First-principles data

Task: estimate the HSE06 result for the Cu-Na pair (Cu_Zn–Na_Zn) in wurtzite ZnO (space group P6_3mc).
Answer: (−/0) defect level above the top of the valence band 0.70 eV and (−/0) defect level below the bottom of the conduction band 1.83 eV

Q: What does r2SCAN+rVV10 with HSE06 band edges give for a H interstitial defect (H_i) in Ga2SbSe4 (space group P4/nnc)?
A: The (0/+) defect level above the top of the valence band is 1.07 eV, the (0/+) defect level below the bottom of the conduction band is 1.41 eV, the (−/0) defect level above the top of the valence band is 1.72 eV and the (−/0) defect level below the bottom of the conduction band is 0.76 eV.

Q: What does DD-RSH-CAM give for a Rb antisite on the Tm site (Rb_Tm) in TmRbO2 (space group R-3m) (remark: further charges may be stable; 4f levels left out)?
A: The (2−/−) defect level above the top of the valence band is 2.68 eV and the (2−/−) defect level below the bottom of the conduction band is 4.12 eV.

Task: estimate the HSE06 result for the Si-vacancy pair (Si_In–Va_In) in bixbyite In2O3 (remark: the host may rearrange around Si_In–v_In(+2); the host may rearrange around Si_In–v_In(+1)).
Answer: (+/2+) defect level above the top of the valence band 0.65 eV and (+/2+) defect level below the bottom of the conduction band 1.95 eV

Task: estimate the HSE06 result for a native O interstitial (O_i) in BeSeO3·H2O (space group P2_12_12_1) (remark: further charges may be stable).
Answer: (2−/0) defect level above the top of the valence band 4.15 eV and (2−/0) defect level below the bottom of the conduction band 2.43 eV

Q: What does HSE06 give for Al on the Zn site (Al_Zn) in ZnCd2S3 (space group Imm2)?
A: The (0/+) defect level above the top of the valence band is 2.34 eV and the (0/+) defect level below the bottom of the conduction band is 0.03 eV.

Task: estimate the r2SCAN+rVV10 with HSE06 band edges result for a vacant Se site (Va_Se) in Al2Cu2Te3Se (space group C2).
Answer: (−/0) defect level above the top of the valence band 1.29 eV, (−/0) defect level below the bottom of the conduction band 0.75 eV, (2−/−) defect level above the top of the valence band 1.67 eV and (2−/−) defect level below the bottom of the conduction band 0.38 eV

Q: What does HSE06 give for K on the Ba site (K_Ba) in HgBaSe2 (space group Pmc2_1) (Wyckoff position 2a (0, 0.39, 0.32)) (remark: further charges may be stable)?
A: The (−/+) defect level above the top of the valence band is 0.11 eV and the (−/+) defect level below the bottom of the conduction band is 1.45 eV.

Task: estimate the r2SCAN+rVV10 with HSE06 band edges result for a H interstitial defect (H_i) in wurtzite CdTe (space group P6_3mc).
Answer: (−/+) defect level above the top of the valence band 1.07 eV and (−/+) defect level below the bottom of the conduction band 0.54 eV

Task: estimate the r2SCAN with HSE06 band edges result for Al on the Hf site (Al_Hf) in alpha-NaFeO2-type HfSrN2.
Answer: (−/3+) defect level above the top of the valence band 0.42 eV and (−/3+) defect level below the bottom of the conduction band 0.77 eV

Task: estimate the DD-RSH-CAM result for a vacant Cu site (Va_Cu) in GaMg2CuSe4 (space group I-42m).
Answer: (−/0) defect level above the top of the valence band 0.14 eV and (−/0) defect level below the bottom of the conduction band 2.91 eV

Q: What does r2SCAN with HSE06 band edges give for a vacant Hg site (Va_Hg) in AlHg2AgS4 (space group I-42m) (remark: further charges may be stable)?
A: The (2+/4+) defect level above the top of the valence band is 0.03 eV, the (2+/4+) defect level below the bottom of the conduction band is 1.54 eV, the (0/2+) defect level above the top of the valence band is 0.53 eV, the (0/2+) defect level below the bottom of the conduction band is 1.04 eV, the (−/0) defect level above the top of the valence band is 0.60 eV and the (−/0) defect level below the bottom of the conduction band is 0.97 eV.

Task: estimate the HSE06 result for F on the Se site (F_Se) in chalcopyrite GaAgSe2 (space group I-42d).
Answer: (−/+) defect level above the top of the valence band 1.26 eV and (−/+) defect level below the bottom of the conduction band 0.17 eV

Q: What does HSE06 give for a vacant S site (Va_S) in DyPS4 (space group I4_1/acd) (at (x, y, z) = (0.09, 0.11, 0.0), Wyckoff 32g) (remark: further charges may be stable; 4f levels left out)?
A: The (+/2+) defect level above the top of the valence band is 0.75 eV, the (+/2+) defect level below the bottom of the conduction band is 2.46 eV, the (0/+) defect level above the top of the valence band is 1.02 eV and the (0/+) defect level below the bottom of the conduction band is 2.19 eV.

Q: What does r2SCAN with HSE06 band edges give for Cr on the In site (Cr_In) in In2TeO6 (space group P321) (Wyckoff position 3f (0.71, 0, 0.5)) (remark: further charges may be stable)?
A: The (+/2+) defect level above the top of the valence band is 0.97 eV, the (+/2+) defect level below the bottom of the conduction band is 2.11 eV, the (0/+) defect level above the top of the valence band is 1.74 eV and the (0/+) defect level below the bottom of the conduction band is 1.34 eV.

Q: What does HSE06 give for Sn on As's site in As2Se3 (space group P-1) (site 2i at 0.06 0.13 0.16) (remark: further charges may be stable)?
A: The (−/0) defect level above the top of the valence band is 0.54 eV and the (−/0) defect level below the bottom of the conduction band is 1.36 eV.

Task: estimate the HSE06 result for F on the Se site (F_Se) in CdCu2SiTe2Se2 (space group Fmm2).
Answer: (0/+) defect level above the top of the valence band 1.17 eV and (0/+) defect level below the bottom of the conduction band 0.01 eV

Task: estimate the HSE06 result for As on the Se site (As_Se) in beta-SnSe (space group Cmcm) (remark: By its imaginary polar vibration the perfect crystal would distort at 0 K, and these numbers are for the undistorted form).
Answer: (−/0) defect level above the top of the valence band 0.00 eV and (−/0) defect level below the bottom of the conduction band 0.48 eV

Q: What does r2SCAN with HSE06 band edges give for a Cu interstitial defect (Cu_i) in barite-type SrSO4 (remark: further charges may be stable)?
A: The (+/2+) defect level above the top of the valence band is 1.70 eV, the (+/2+) defect level below the bottom of the conduction band is 6.39 eV, the (−/+) defect level above the top of the valence band is 5.20 eV and the (−/+) defect level below the bottom of the conduction band is 2.89 eV.

Q: What does r2SCAN+rVV10 with HSE06 band edges give for a native Ge interstitial (Ge_i) in high-temperature GeS2 (remark: further charges may be stable)?
A: The (0/2+) defect level above the top of the valence band is 1.47 eV, the (0/2+) defect level below the bottom of the conduction band is 2.00 eV, the (2−/0) defect level above the top of the valence band is 3.01 eV and the (2−/0) defect level below the bottom of the conduction band is 0.46 eV.

Task: estimate the HSE06 result for the Hf-vacancy pair (Hf_Si–Va_O) in α-quartz SiO2 (space group P3_221) (remark: at or just beyond a band edge in HSE06).
Answer: (2−/−) defect level above the top of the valence band 7.92 eV and (2−/−) defect level below the bottom of the conduction band -0.13 eV

Q: What does r2SCAN+rVV10 with HSE06 band edges give for Ba on the Rb site (Ba_Rb) in RbCs2Ge2Br7 (space group C2/m)?
A: The (0/+) defect level above the top of the valence band is 1.76 eV and the (0/+) defect level below the bottom of the conduction band is 0.01 eV.

Q: What does r2SCAN with HSE06 band edges give for Tl on the Pb site (Tl_Pb) in UPbO4 (space group Pbcm)?
A: The (−/+) defect level above the top of the valence band is 0.93 eV and the (−/+) defect level below the bottom of the conduction band is 2.21 eV.

Q: What does DD-RSH-CAM give for a vacant N site (Va_N) in ordered Ga0.125Al0.875N (space group Cm) (Wyck. 4b, frac. coords. 0.15 0.25 0.17)?
A: The (2+/3+) defect level above the top of the valence band is 1.32 eV, the (2+/3+) defect level below the bottom of the conduction band is 4.73 eV, the (+/2+) defect level above the top of the valence band is 1.37 eV, the (+/2+) defect level below the bottom of the conduction band is 4.68 eV, the (0/+) defect level above the top of the valence band is 4.65 eV and the (0/+) defect level below the bottom of the conduction band is 1.40 eV.